First-principles data

Q: What does r2SCAN+U give for HMn3O6 (Cm)?
A: The per-atom electron population of the occupied Mn(3d) states is 4.8, the manganese 3d band centre (filled states only, valence band top at zero) is -4.33 eV, the per-atom electron population of the occupied O(2p) states is 5.0, the oxygen 2p band centre (filled states only, valence band top at zero) is -3.86 eV, the per-atom electron population of the occupied H(1s) states is 0.3 and the hydrogen 1s band centre (filled states only, valence band top at zero) is -7.82 eV.

Q: What does r2SCAN give for ordered PdGa0.25Al0.75 (R-3m)?
A: The per-atom electron population of the occupied Pd(4d) states is 9.4, the occupied Pd 4d band center relative to the Fermi level is -4.06 eV, the per-atom electron population of the occupied Ga(4s) states is 1.0, the occupied Ga 4s band center relative to the Fermi level is -7.94 eV, the per-atom electron population of the occupied Ga(4p) states is 2.2 and the occupied Ga 4p band center relative to the Fermi level is -4.31 eV.

Task: estimate the r2SCAN+rVV10 result for Cl7Na2RbSn2 (Imm2).
Answer: per-atom electron population of the occupied Rb(4p) states 6.0, rubidium 4p band centre (filled states only, valence band top at zero) -10.99 eV, per-atom electron population of the occupied Sn(5s) states 1.9, tin 5s band centre (filled states only, valence band top at zero) -5.26 eV, per-atom electron population of the occupied Sn(5p) states 1.5 and per-atom electron population of the occupied Cl(3p) states 5.6

Task: estimate the r2SCAN result for Pd3PtSi4Y2 (P-4m2).
Answer: per-atom electron population of the occupied Y(4d) states 2.1, occupied Y 4d band center relative to the Fermi level -2.69 eV, per-atom electron population of the occupied Pd(4d) states 9.2, occupied Pd 4d band center relative to the Fermi level -4.47 eV, per-atom electron population of the occupied Pt(5d) states 9.0 and occupied Pt 5d band center relative to the Fermi level -4.28 eV

Task: estimate the r2SCAN+rVV10 result for LiSiTe2 (P-1).
Answer: per-atom electron population of the occupied Si(3p) states 2.6, per-atom electron population of the occupied Te(5s) states 1.8, tellurium 5s band centre (filled states only, valence band top at zero) -10.77 eV, per-atom electron population of the occupied Te(5p) states 4.5 and tellurium 5p band centre (filled states only, valence band top at zero) -2.29 eV

Task: estimate the r2SCAN result for α2-Au3Zn.
Answer: per-atom electron population of the occupied Au(5d) states 9.8, occupied Au 5d band center relative to the Fermi level -4.75 eV, per-atom electron population of the occupied Zn(3d) states 10 and occupied Zn 3d band center relative to the Fermi level -7.78 eV

Q: What does r2SCAN+rVV10 give for CsKSe3Ti (C2/m)?
A: The per-atom electron population of the occupied Se(4p) states is 4.9 and the selenium 4p band centre (filled states only, valence band top at zero) is -1.33 eV.

Task: estimate the r2SCAN result for ordered In0.2Ga0.4Al0.4 (P4/mbm).
Answer: per-atom electron population of the occupied Ga(4p) states 2.0, occupied Ga 4p band center relative to the Fermi level -4.11 eV, per-atom electron population of the occupied Al(3p) states 1.9 and occupied Al 3p band center relative to the Fermi level -4.48 eV

Task: estimate the r2SCAN result for CuAu3GaAl (P21/m).
Answer: per-atom electron population of the occupied Ga(4p) states 2.5, occupied Ga 4p band center relative to the Fermi level -4.28 eV, per-atom electron population of the occupied Al(3p) states 2.4 and occupied Al 3p band center relative to the Fermi level -4.80 eV

Task: estimate the r2SCAN result for Ca2Ga4IrNi3 (P-4m2).
Answer: per-atom electron population of the occupied Ni(3d) states 8.9, occupied Ni 3d band center relative to the Fermi level -1.84 eV, per-atom electron population of the occupied Ir(5d) states 8.2, occupied Ir 5d band center relative to the Fermi level -2.74 eV, per-atom electron population of the occupied Ga(4s) states 1.3 and occupied Ga 4s band center relative to the Fermi level -6.73 eV

Q: What does r2SCAN+rVV10 give for Al(NO3)(SeO4)·7H2O (P-1)?
A: The per-atom electron population of the occupied N(2p) states is 1.8, the nitrogen 2p band centre (filled states only, valence band top at zero) is -7.39 eV, the per-atom electron population of the occupied H(1s) states is 0.4, the hydrogen 1s band centre (filled states only, valence band top at zero) is -7.28 eV, the per-atom electron population of the occupied Al(3p) states is 0.7 and the aluminum 3p band centre (filled states only, valence band top at zero) is -5.39 eV.

Task: estimate the r2SCAN result for Bi2Sc3Se (Fddd).
Answer: per-atom electron population of the occupied Sc(3d) states 1.8, occupied Sc 3d band center relative to the Fermi level -2.67 eV, per-atom electron population of the occupied Bi(6s) states 1.7, occupied Bi 6s band center relative to the Fermi level -11.47 eV, per-atom electron population of the occupied Bi(6p) states 4.0 and occupied Bi 6p band center relative to the Fermi level -2.90 eV

Q: What does r2SCAN+rVV10 give for C8H12Cl6CuN4S2 (P-1)?
A: The per-atom electron population of the occupied Cu(3d) states is 9.3, the copper 3d band centre (filled states only, valence band top at zero) is -2.09 eV, the per-atom electron population of the occupied C(2p) states is 2.6, the carbon 2p band centre (filled states only, valence band top at zero) is -5.71 eV, the per-atom electron population of the occupied N(2p) states is 3.8 and the nitrogen 2p band centre (filled states only, valence band top at zero) is -6.47 eV.

Q: What does r2SCAN give for NdO6Pr2Rb3 (C2/m)?
A: The per-atom electron population of the occupied O(2p) states is 5.0 and the oxygen 2p band centre (filled states only, valence band top at zero) is -0.84 eV.

Task: estimate the r2SCAN result for Ca5Au2Ge2 (Cmce).
Answer: per-atom electron population of the occupied Au(5d) states 9.9, occupied Au 5d band center relative to the Fermi level -4.74 eV, per-atom electron population of the occupied Ge(4s) states 1.7, occupied Ge 4s band center relative to the Fermi level -8.02 eV, per-atom electron population of the occupied Ge(4p) states 4.0 and occupied Ge 4p band center relative to the Fermi level -1.73 eV

Q: What does r2SCAN give for La2ScPt3Sn4 (P-4m2)?
A: The per-atom electron population of the occupied La(5d) states is 2.0, the occupied La 5d band center relative to the Fermi level is -2.36 eV, the per-atom electron population of the occupied La(4f) states is 0.2, the occupied La 4f band center relative to the Fermi level is -1.57 eV, the per-atom electron population of the occupied Sc(3d) states is 1.8 and the occupied Sc 3d band center relative to the Fermi level is -1.72 eV.

Q: What does r2SCAN give for AlCoSc (Pnma)?
A: The per-atom electron population of the occupied Sc(3d) states is 1.9, the occupied Sc 3d band center relative to the Fermi level is -1.91 eV, the per-atom electron population of the occupied Co(3d) states is 8.0, the occupied Co 3d band center relative to the Fermi level is -1.65 eV, the per-atom electron population of the occupied Al(3p) states is 2.5 and the occupied Al 3p band center relative to the Fermi level is -2.98 eV.

Q: What does r2SCAN give for KEuFeH6 (F-43m)?
A: The per-atom electron population of the occupied K(3p) states is 6.0, the potassium 3p band centre (filled states only, valence band top at zero) is -13.92 eV, the per-atom electron population of the occupied Eu(5d) states is 1.3, the europium 5d band centre (filled states only, valence band top at zero) is -3.95 eV, the per-atom electron population of the occupied Eu(4f) states is 6.8 and the europium 4f band centre (filled states only, valence band top at zero) is -0.15 eV.

Q: What does r2SCAN give for Heusler Au2InZr (Fm-3m)?
A: The per-atom electron population of the occupied In(5p) states is 2.6 and the occupied In 5p band center relative to the Fermi level is -3.86 eV.

Task: estimate the r2SCAN result for La2MgRh3Sb4 (P-4m2).
Answer: per-atom electron population of the occupied Sb(5s) states 1.5, occupied Sb 5s band center relative to the Fermi level -10.12 eV, per-atom electron population of the occupied Sb(5p) states 3.5 and occupied Sb 5p band center relative to the Fermi level -3.63 eV

Task: estimate the r2SCAN result for AuCu2Se4Sn (I-42m).
Answer: per-atom electron population of the occupied Cu(3d) states 9.7, occupied Cu 3d band center relative to the Fermi level -2.16 eV, per-atom electron population of the occupied Au(5d) states 9.6, occupied Au 5d band center relative to the Fermi level -3.55 eV, per-atom electron population of the occupied Sn(5s) states 1.4 and occupied Sn 5s band center relative to the Fermi level -8.07 eV

Task: estimate the r2SCAN+rVV10 result for K3Bi2PuSe6 (C2/m).
Answer: per-atom electron population of the occupied Pu(5f) states 5.3, plutonium 5f band centre (filled states only, valence band top at zero) -0.55 eV, per-atom electron population of the occupied Se(4p) states 4.8 and selenium 4p band centre (filled states only, valence band top at zero) -2.31 eV

Q: What does r2SCAN+rVV10 give for Bi2GaIn4 (Cmmm)?
A: The per-atom electron population of the occupied In(5s) states is 1.3, the occupied In 5s band center relative to the Fermi level is -4.77 eV, the per-atom electron population of the occupied In(5p) states is 1.7, the per-atom electron population of the occupied Ga(4s) states is 1.5, the occupied Ga 4s band center relative to the Fermi level is -4.78 eV and the per-atom electron population of the occupied Ga(4p) states is 1.6.

Task: estimate the r2SCAN+U+rVV10 result for MnSeO4·5H2O (P-1).
Answer: per-atom electron population of the occupied Mn(3d) states 5.1, manganese 3d band centre (filled states only, valence band top at zero) -2.03 eV, per-atom electron population of the occupied H(1s) states 0.4, hydrogen 1s band centre (filled states only, valence band top at zero) -8.22 eV, per-atom electron population of the occupied Se(4p) states 1.4 and selenium 4p band centre (filled states only, valence band top at zero) -6.93 eV

Q: What does r2SCAN give for AmPd2 (Fd-3m)?
A: The per-atom electron population of the occupied Am(6d) states is 1.8, the occupied Am 6d band center relative to the Fermi level is -2.80 eV, the per-atom electron population of the occupied Am(5f) states is 6.7, the occupied Am 5f band center relative to the Fermi level is -0.50 eV, the per-atom electron population of the occupied Pd(4d) states is 9.3 and the occupied Pd 4d band center relative to the Fermi level is -2.89 eV.

Task: estimate the r2SCAN result for N3Sc4Si3Ti2 (C2/c).
Answer: per-atom electron population of the occupied N(2p) states 4.2 and occupied N 2p band center relative to the Fermi level -4.70 eV

Task: estimate the r2SCAN+rVV10 result for C10H8Br2CdCl2N2 (P2_1/c).
Answer: per-atom electron population of the occupied C(2p) states 2.8, carbon 2p band centre (filled states only, valence band top at zero) -5.22 eV, per-atom electron population of the occupied Br(4p) states 5.7, bromine 4p band centre (filled states only, valence band top at zero) -1.17 eV, per-atom electron population of the occupied Cl(3p) states 5.0 and chlorine 3p band centre (filled states only, valence band top at zero) -3.24 eV

Task: estimate the r2SCAN+rVV10 result for C6H9N3O5 (P-1).
Answer: per-atom electron population of the occupied N(2p) states 3.7 and nitrogen 2p band centre (filled states only, valence band top at zero) -4.92 eV

Task: estimate the r2SCAN+rVV10 result for AcBaCl6Cs (P-31c).
Answer: per-atom electron population of the occupied Cs(5p) states 6.0, cesium 5p band centre (filled states only, valence band top at zero) -5.45 eV, per-atom electron population of the occupied Ba(5p) states 6.0, barium 5p band centre (filled states only, valence band top at zero) -10.10 eV, per-atom electron population of the occupied Ac(6d) states 1.6 and per-atom electron population of the occupied Ac(5f) states 0.5

Q: What does r2SCAN give for Ag5In6 (C2/m)?
A: The per-atom electron population of the occupied Ag(4d) states is 9.8, the occupied Ag 4d band center relative to the Fermi level is -5.12 eV, the per-atom electron population of the occupied In(5s) states is 1.3, the occupied In 5s band center relative to the Fermi level is -5.24 eV, the per-atom electron population of the occupied In(5p) states is 2.1 and the occupied In 5p band center relative to the Fermi level is -3.50 eV.

Task: estimate the r2SCAN result for AuLi3O3 (P4_2/mnm).
Answer: per-atom electron population of the occupied Au(5d) states 8.8, gold 5d band centre (filled states only, valence band top at zero) -3.79 eV, per-atom electron population of the occupied O(2p) states 5.2 and oxygen 2p band centre (filled states only, valence band top at zero) -2.25 eV

Q: What does r2SCAN give for HfCr5P3 (P21/m)?
A: The per-atom electron population of the occupied Hf(5d) states is 3.1, the occupied Hf 5d band center relative to the Fermi level is -3.36 eV, the per-atom electron population of the occupied Cr(3d) states is 5.2, the occupied Cr 3d band center relative to the Fermi level is -2.48 eV, the per-atom electron population of the occupied P(3p) states is 3.7 and the occupied P 3p band center relative to the Fermi level is -5.21 eV.